Computed values

vdW-DF predicts that Ir7Al (space group I4/mmm) has a density of states within about 0.2 eV of the Fermi energy of 0.779 states/eV per atom.
DFT-LDA gives hexagonal Ni-In-Sn compound Ni3InSn2 (space group #191) (remark: doubtful: it includes the strain energy of another functional's geometry) a formation energy of -0.31 eV/atom.
HSE06 hybrid DFT gives CsInMo2O8 (space group P-3m1) a theoretical density of 3.798 g/cc, an average nearest-neighbor distance of 1.911 Å, a lattice constant a of 5.878 Å, a c of 8.293 Å and a ⟨dNN⟩ (Cs site, 20-fold coordination) of 3.685 Å.
GGA-PBEsol gives LuGaSn2 (space group P4/nmm) an incompressibility of 68 GPa.
PET-OMat-S (machine-learned potential) gives ScZr4TiPb4 (space group P4/m) an average volume per atom of 23.8 Å^3/atom.
HSE06 hybrid DFT predicts that orthorhombic barium hafnium titanium oxide Ba4Hf3TiO12 (space group #38) has a computed energy gap of 4.34 eV.
WC predicts that tetragonal Mn-Ni-Al compound MnNi2Al5 (space group #139) has a magnetic moment of 0.28 μ_B/atom.
HSE06 hybrid DFT gives monoclinic calcium gallium selenide Ca2GaSe4 (space group #14) a computed energy gap of 2.08 eV.
r2SCAN meta-GGA gives tetragonal sodium zinc antimonide (space group #129) a density of states within about 0.2 eV of the Fermi energy of 0.084 states/eV per atom.
vdW-DF2 gives trigonal chromium zirconium selenide Cr4ZrSe8 (space group #164) (spins ferromagnetic) a magnetic moment of 0.85 μ_B/atom.
r2SCAN meta-GGA gives In5GaN3As3 (space group Cm) a computed energy gap of 0.00 eV.
GGA-PBEsol gives InGaBi2 (space group Fdd2) a density of states within about 0.4 eV of the Fermi energy of 0.121 states/eV per atom.
Experimentally, NaCrS2 (R-3m) has an ordered moment of 2.48 μB (for Cr, powder neutron diffraction). MGGAC gives NaCrS2 (space group P-3m1) a largest on-site spin moment of 3.013 Bohr magnetons.
HSE06+D3(BJ) predicts that triclinic C4H5NO4S (space group #2) has a computed lowest direct band-gap energy E_dir of 4.912 eV.
HSE12 gives monoclinic Pb2SnSTe2 (space group #12) (Immm order) (remark: doubtful: it includes the strain energy of another functional's geometry) an E − E(Imm2 ordering) of 13.09 meV/atom.
HSE06 hybrid DFT predicts that orthorhombic lead tin telluride PbSnTe2 (space group #47) has an average volume per atom of 33.3 Å^3/atom.